- HgBe4Se5 (space group Cmc21): r2SCAN+rVV10 computed direct band gap 2.70 eV
- LiGaAl2As2Se2 (space group P-4m2), light: 520, lifetime: 1, gap: G0W0, bands: semilocal: G0W0@r2SCAN, with r2SCAN's spin-orbit correction computed absorber band gap in the cell 2.77 eV
- Ta6GeBi (space group P4/nmm): r2SCAN ΔH<sub>f</sub> -0.10 eV atom⁻¹
- BaTi<sub>2</sub>O<sub>4</sub> (space group #59): r2SCAN+U calculated density 4.86 g/cm3, formation energy ΔE<sub>cp</sub> relative to the most competing phases 26 meV atom⁻¹
- K<sub>2</sub>Ba<sub>2</sub>Cu<sub>5</sub>Ti<sub>5</sub>F<sub>36</sub> (space group #2): r2SCAN+U ΔH<sub>f</sub> -3.12 eV atom⁻¹
- FeNi<sub>2</sub>Bi (space group #38): r2SCAN+rVV10 ΔH<sub>f</sub> -0.03 eV atom⁻¹
- Co<sub>3</sub>Ni (space group #221): r2SCAN mean atomic volume 10.7 Å3/atom
- Mo<sub>3</sub>Mn (space group #129), double counting: fixed, bands: r2scan, kelvin: 600: r2SCAN+DMFT at 600 K with a fixed double counting share of the density of states projected onto magnetic ions at the poorer gap edge in dynamical mean-field theory (0 if there is no gap or a wide band sets it) 0.00 %
- NbMn6Al6Si8 (space group I4mm): r2SCAN ΔH<sub>f</sub> -0.27 eV atom⁻¹
- AgHg2InTe4 (space group Pmn21), (010) surface: r2SCAN+rVV10 VBM depth below vacuum 5.19 eV
- MgNi<sub>2</sub>Pd<sub>9</sub>Te<sub>2</sub> (space group #12): r2SCAN ΔH<sub>f</sub> -0.26 eV atom⁻¹
- BiGaTiS<sub>5</sub> (space group #19): r2SCAN+rVV10 net magnetization 0.00 μB/atom
- Y2Mn4GaGe3 (space group Amm2): r2SCAN mean atomic volume 18.1 Å3/atom
- YNiHfN3 (space group R3m): r2SCAN calculated density 7.31 g/cm3, formation energy ΔE<sub>cp</sub> relative to the most competing phases 226 meV atom⁻¹, cohesive energy 6.09 eV atom⁻¹
- Sc<sub>3</sub>AsSe<sub>6</sub> (space group #2): r2SCAN+rVV10 computed direct band gap 1.07 eV
- potassium electro-sodalite (K<sub>4</sub>Al<sub>3</sub>Si<sub>3</sub>O<sub>12</sub>): r2SCAN rigidity modulus 35 GPa, Young's modulus 86 GPa
- Mn7FeCo16Si8 (space group Fm-3m): r2SCAN calculated density 7.66 g/cm3, formation energy ΔE<sub>cp</sub> relative to the most competing phases -1 meV atom⁻¹, cohesive energy 4.87 eV atom⁻¹, DOS at the Fermi level 0.24 per eV per atom
- SmMnGaAlGe (space group #129): r2SCAN ΔH<sub>f</sub> -0.56 eV atom⁻¹
- NbMnSi (space group #62), (2 1 0) slab: r2SCAN workfunction 4.59 eV
- Li<sub>3</sub>MgNiZn<sub>3</sub>P<sub>4</sub> (space group #215): r2SCAN calculated density 3.83 g/cm3, formation energy ΔE<sub>cp</sub> relative to the most competing phases 119 meV atom⁻¹, cohesive energy 2.97 eV atom⁻¹, DOS at the Fermi level 0.35 per eV per atom
- ScTiMn<sub>3</sub>Ge (space group #186): PBEsol ΔH<sub>f</sub> -0.36 eV atom⁻¹
- BaGa4C5 (space group Cmcm): r2SCAN+rVV10 computed E<sub>gap</sub> 0.00 eV
- CuPO<sub>3</sub> (space group #28): r2SCAN net magnetization 0.00 μB/atom
- V<sub>3</sub>ZnN (space group #221), no spin: r2SCAN mean atomic volume 11.9 Å3/atom
- Ti<sub>2</sub>MoCr (space group #51): r2SCAN calculated density 6.54 g/cm3, formation energy ΔE<sub>cp</sub> relative to the most competing phases 42 meV atom⁻¹, cohesive energy 4.65 eV atom⁻¹, DOS at the Fermi level 0.82 per eV per atom
- Ti<sub>2</sub>Pt<sub>3</sub>Ag (space group #57): r2SCAN ΔH<sub>f</sub> -0.80 eV atom⁻¹
- TiSeF<sub>8</sub> (space group #4): r2SCAN+rVV10 ΔH<sub>f</sub> -2.75 eV atom⁻¹
- In<sub>2</sub>AlTe<sub>3</sub> (space group #12), (2 0 -1) slab: r2SCAN+rVV10 VBM depth below vacuum 5.11 eV
- CaTi2C14S4 (space group P-1): r2SCAN (remark: the magnetic order is undecided) maximum local magnetic moment 0.77 μB, spontaneous magnetization 0.00 T, magnitude of the spin polarization at the Fermi level 0.00 %, FM stabilisation energy against the most favourable competing order -2 meV per magnetic atom
- double perovskite Sr<sub>2</sub>NiIrO<sub>6</sub> (space group #14): r2SCAN+U B<sub>0</sub> 150 GPa
- Be5B12 (space group R3m), (11-20) surface: r2SCAN surface energy 1.62 J/m^2
- MoAu<sub>5</sub>P<sub>4</sub> (space group #123): r2SCAN+rVV10 mean atomic volume 17.7 Å3/atom